When the reaction H2O(g) → O(surface) + H2(g) on GaAs (110) surface, bare before adsorption, with 13.3 × 10¹⁴ O atoms/cm² adsorbed (1.35 nm² cell) is calculated with rev-vdW-DF2//r2SCAN+rVV10 (remark: r2SCAN+rVV10 missed its lab check on metals; a rebuilt layer, which a real surface needn't reach), the mean reaction energy (from zero up to this coverage) is -0.03 eV.
When Au_C in diamond (carbon) (charge +1, spin 1, about C3v symmetry, nucleus: C with 4 C at 1.51 to 1.56 Å and 1 Au at 2.52 Å, 2.52 Å from the atom with the most spin, mean of 3 alike) is calculated with hybrid DFT (HSE06), the principal ¹³C hyperfine value (smallest in size) is -6.22 MHz, the principal ¹³C hyperfine value (middle in size) is -7.46 MHz, the principal ¹³C hyperfine value (largest in size) is -8.18 MHz and the core-polarization part of the isotropic ¹³C hyperfine coupling is 0.64 MHz.
We ran DFT (r2SCAN) on Ge_Si in Mo3Si (trimolybdenum silicide) [Pm-3n] (rich limits set by the pure elements or spontaneous vacancies, ignoring other compounds) (remark: not checked against measurements) and found that its solution energy (Mo-rich, Ge from bulk Ge) is -0.62 eV and its solution energy (Si-rich, Ge from bulk Ge) is 0.70 eV.
We ran HISS on the Nb_Hf-In_Hf complex in monoclinic hafnium oxide (net spin 1 μB at charge +1 and 0 μB at charge 0) and found that its mass-weighted displacement ΔQ between the charge states (+1/0) is 3.45 amu^½ Å and its largest displacement of an atom between the charge states (+1/0) is 0.18 Å.
We ran r2SCAN+rVV10 on AlInS2Se monolayer (α-In2Se3 type, S-Al-Se-In-S bottom to top) (the polar form is the one with its fourfold metal below, in a form with sixfold metals and the middle anion centred (AbCaB), on its own relaxed lattice) (remark: not checked against measurements) and found that its energy relative to the polar form is 89.61 meV per 5-atom cell.
When Ir(Me-amd) adsorbed on Si-terminated IrSi(011) (axes b < a < c) precovered with 15.3 Si per nm² (1.57 nm² cell, Me-amd: N,N'-dimethylacetamidinate) is calculated with rev-vdW-DF2 (remark: this method missed its lab check on clean surfaces; the surface itself rearranges; the layer rearranges into a higher form than its reference, and a lower one may exist; the layer is metastable), the formation energy (against Ir(s), CH4(g), NH3(g) and H2(g)) is 1.80 eV and the change in adsorption energy from the clean surface (positive if weaker) is -1.49 eV.
When the N_O-Al_Zr complex in monoclinic zirconia (in its lowest form at each charge) is calculated with DFT (r2SCAN) (remark: not checked against measurements), the transition level above valence band (+3/+2) is 0.94 eV, the pressure coefficient of the transition level's height above the valence band (+3/+2) is -12 meV/GPa and the pressure coefficient of the transition level's depth below the conduction band (+3/+2) is 13 meV/GPa.
When the N_C-Mg_Si complex in 4H-silicon carbide (4H polytype, charge 0, spin 1/2, on the hexagonal site of C and the quasi-cubic site of Si, about C1 symmetry, nucleus: C with 3 Si at 1.85 to 1.87 Å and 1 Mg at 2.18 Å, with the most spin) is calculated with PBEsol on HSE06 geometries, the isotropic ¹³C hyperfine coupling a is 25.1 MHz, the axial ¹³C hyperfine coupling b (A∥ = a + 2b) is 34.2 MHz and the net spin on the atom (in its Voronoi cell) is 0.367 electrons.